HgRbCsF6 (P3m1, #156), neutral Rb_i, supercell size: 27 atoms, reference: pure elements by r2SCAN -> formation energy -3.59 eV
Zr2C (P-3m1, #164), neutral Zr_i, C-rich environment, 27 atoms per supercell by LDA (remark: doubtful: it includes the strain energy of another functional's geometry) -> formation energy 4.64 eV
AuLaOS (Cmme, #67), neutral Au_i, supercell size: 32 atoms, reference: pure elements by PBEsol+D3 (remark: doubtful: it includes the strain energy of another functional's geometry) -> formation energy 2.59 eV
PtZrS3Te (P3m1, #156), neutral S_Te, supercell size: 24 atoms, reference: pure elements by N12 (remark: doubtful: it includes the strain energy of another functional's geometry) -> formation energy -0.17 eV
ordered Mg0.5Cd0.5S (Pmc2_1, #26), neutral Cd_i, supercell size: 32 atoms, reference: pure elements by LAK (remark: doubtful: it includes the strain energy of another functional's geometry) -> formation energy 3.27 eV
Cd3Zn2S2Te3 (Cm), neutral S-on-Te antisite (next to 4 Cd), 30-atom cell, from the pure elements by PBEsol -> formation energy -0.73 eV
Rh3CuAl4 (Pmmm), neutral Cu vacancy, 32-atom cell, from the pure elements by LDA (remark: doubtful: it includes the strain energy of another functional's geometry) -> formation energy 0.51 eV
Au3Mg4Ge (P4/mmm, #123), neutral V_Au (next to 6 Au and 8 Mg), supercell size: 32 atoms, reference: pure elements by PET-MAD-S 1.6 (machine-learned potential) -> formation energy 1.13 eV
Pd5Mo (Cmmm, #65), neutral V_Pd (site 2 of 3), Mo-rich environment, 36 atoms per supercell by r2SCAN -> formation energy 1.54 eV
ordered Sn0.25Ge0.125Si0.625 (Cmm2, #35), neutral Si_Ge, supercell size: 32 atoms, reference: pure elements by LDA (remark: doubtful: it includes the strain energy of another functional's geometry) -> formation energy 0.12 eV
NbZr2Hf2S10 (P3m1, #156), neutral V_Hf (site 2 of 2), supercell size: 45 atoms, reference: pure elements by rVV10 (remark: doubtful: the cells may differ in a second way, such as a distortion that only some of them made, so their differences needn't come from the stated change) -> formation energy 7.07 eV
InPt2ScSr (I-4m2, #119), neutral V_Pt, supercell size: 25 atoms, reference: pure elements by PET-OMAD-S (machine-learned potential) -> formation energy 2.37 eV